Crystal & Space group & System & Theory & Remark & Result \\
\hline
ZrSi4C5 & P3m1 & on the lattice of TiSi4C5 & GGA-PBEsol & - & lowest zone-center optical phonon frequency (negative if imaginary) -44.37 1/cm \\
trigonal NiO & P3m1, no. 156 & - & rigid-ion Morse (force field) & - & lowest zone-center optical phonon frequency (negative if imaginary) 59.31 1/cm \\
orthorhombic In$_{2}$NP & Pmm2, no. 25 & - & GGA-PBEsol & - & lowest zone-center optical phonon frequency (negative if imaginary) 48.91 1/cm \\
Al2P & P-3m1 & - & DFT-LDA & - & lowest zone-center optical phonon frequency (negative if imaginary) 114.1 1/cm \\
orthorhombic VB & Pnma, no. 62 & using the MnB cell parameters & SevenNet-0 (machine-learned potential) & - & lowest zone-center optical phonon frequency (negative if imaginary) 215.8 1/cm \\
orthorhombic Zr$_{4}$N$_{4}$At$_{3}$Br & Fmm2, no. 42 & - & r2SCAN+D3(BJ) & - & lowest zone-center optical phonon frequency (negative if imaginary) 31.65 1/cm \\
InSiTe3 & P-31m & - & vdW-DF2 & - & lowest zone-center optical phonon frequency (negative if imaginary) 30.63 1/cm \\
MgZnSeTe & I212121 & at 8 GPa & r2SCAN meta-GGA & - & lowest zone-center optical phonon frequency (negative if imaginary) 44.95 1/cm \\
rhombohedral Hf$_{2}$Mn$_{3}$Ir & R-3m, no. 166 & biaxial ε$_{∥}$ = -2%, (11-20) plane & SevenNet-0 (machine-learned potential) & not the ground state; doubtful: it relaxed to a cell whose proportions differ from the given one's by over 8% & lowest zone-center optical phonon frequency (negative if imaginary) 76.59 1/cm \\
HfZrSi2O8 & I-4 & -2.4% biaxial strain in the (001) plane & r2SCAN meta-GGA & - & lowest zone-center optical phonon frequency (negative if imaginary) 173.6 1/cm; average κ$_{L}$ at 300 K 15.44 W/(m K); κ$_{L}$ (⊥ c, 300 K) 18.40 W/(m K); κ$_{L}$ along the c axis at 300 K 9.516 W/(m K); orientation-averaged phonon thermal conductivity at 300 K for isotopically pure material 15.62 W/(m K) \\
SiO2 & Pnma & - & GGA-PBEsol & - & lowest zone-center optical phonon frequency (negative if imaginary) 96.04 1/cm \\
cubic TaMnIrAl & F-43m, no. 216 & - & optPBE-vdW & - & lowest zone-center optical phonon frequency (negative if imaginary) 162.3 1/cm \\